[SevenNet-0+D3(BJ) (machine-learned potential)] Sn3S2Se4 (space group Cm): ΔE_f = -0.5 eV per atom
[r2SCAN] HfCoNiSi₂ (space group C2/m, monoclinic): ΔE_f = -0.7 eV per atom
[LDA] MnBi2Se2Te2 (space group R-3m) (remark: doubtful: it includes the strain energy of another functional's geometry): ΔE_f = -0.2 eV per atom
[MACE-MPA-0+D3(BJ) (machine-learned potential)] CaSbAsO₆ (space group P312, trigonal): ΔE_f = -2.1 eV per atom
[LAK] defect chalcopyrite cadmium aluminum selenide: ΔE_f = -1.0 eV per atom
[r²SCAN+D4] ordered Sb₂Se₁.₅Te₁.₅ (space group C2/m, monoclinic) (remark: doubtful: it includes the strain energy of another functional's geometry): ΔE_f = -0.2 eV per atom
[PET-OMat-S (machine-learned potential)] ordered Ge₀.₇₅Si₀.₂₅ (space group R3m, rhombohedral): ΔE_f = 0.0 eV per atom
[SevenNet-l3i5 (machine-learned potential)] SnCuO₂ (space group P4mm, tetragonal), 2D form, 1 monolayer (remark: doubtful: it includes the strain energy of another functional's geometry): ΔE_f = -0.8 eV per atom